First-principles data

Compound; Space group; System; Functional; Remark; Result
amorphous In-Ga-Zn oxide (In:Ga:Zn = 1:3:6); -; "O atom (bonded to 1 In, 1 Ga and 1 Zn; 3.07 Å from the defect) at an O vacancy holding two H (charge +2; as one H on metal and a hydroxyl; the missing O was bonded to 1 In, 1 Ga and 2 Zn; nearest metals Ga at 1.9 Å, Zn at 2.0 Å, Zn at 2.2 Å, In at 3.1 Å and Ga at 3.5 Å)"; HSE06 on r²SCAN geometries; "such values missed their lab check; a learned potential made the glass"; ¹⁷O quadrupolar coupling constant C_Q 4.63 MHz
α-quartz GeO2; P3121; V_Ge defect, charge -1, spin 1/2, about C1 symmetry, nucleus: Ge with 4 O at 1.73 to 1.74 Å, 4.42 Å from the atom with the most spin; DD-PBE0 on HSE06 geometries; "this charge is never the stable one; the isotropic part lacks core polarization"; "⁷³Ge Fermi contact hyperfine interaction 0.79 MHz; uniaxial part (A∥ − A_iso)/2 of the Ge-73 hyperfine tensor 0.03 MHz"
reaction Mo((CH3)3CN)2(N(CH3)2)2* → Mo((CH3)3CN)2(CH3NCH2)(N(CH3)2)* + H* on Mo(110) precovered with 9.1 H per nm²; -; 1.75 nm² cell; rev-vdW-DF2; -; "dTS(C-H), breaking bond 1.60 Å; magnitude of the imaginary frequency at the transition state in the rigid-slab approximation 912 1/cm; net Bader charge of the adsorbate at the transition state -1.67 e; ZPE correction to the forward barrier -0.15 eV"
step from cyclo[CH(O)CHCHCHCH]* and O* (initial state) to cyclo[CCHCH(O)CHCH]* and OH* (final state) on the Ir(211) facet; -; -; optB88-vdW//rev-vdW-DF2; "the same calculation in rev-vdW-DF2 missed its lab check; a much lower path may exist"; activation energy relative to the separately adsorbed reactants 2.17 eV
uncovered GaN (10-10) crystal face; -; etch step CH3F(g) → CH3 (on 1 N) + F (on 1 Ga) (CH3F breaking its C-F bond), 0.99 nm² cell; RPBE//r²SCAN+rVV10; not checked against measurements; "activation energy Ea with respect to the adsorbed reactant state 1.19 eV; ΔE‡ measured from the separated reactants 1.12 eV; reverse barrier 3.21 eV"
Cu_Ru in the outermost atomic layer of Ru(0001); -; -; rev-vdW-DF2; -; "height of Cu relative to the top atomic plane of the clean surface 0.12 Å; off-site displacement of Cu 0.12 Å; nearest-neighbor Cu–Ru distance 2.68 Å; Bader charge of the copper atom 0.01 e; largest atomic displacement in the host lattice 0.04 Å"
CH3CH2CH2* → CH3CHCH2* + H* step on the Ni-terminated δ-Ni2Si(100) slab (axes b < a < c); -; -; r²SCAN+rVV10//rev-vdW-DF2; not checked against measurements; reaction energy with each species adsorbed separately -0.26 eV
a-InGaZnO4 cooled at a rate of 3 × 10¹² K/s; -; "Ga atom (bonded to 4 O; 2.85 Å from the defect) at an O vacancy holding two H (charge 0; as two H on metals; the missing O was bonded to 2 In and 1 Zn; nearest metals In at 2.0 Å, In at 2.1 Å, Zn at 2.2 Å, Ga at 2.9 Å and Zn at 3.3 Å)"; r2SCAN; "such values missed their lab check; a learned potential made the glass"; "gallium-71 quadrupolar coupling C_Q 23.2 MHz; EFG tensor asymmetry 0.42"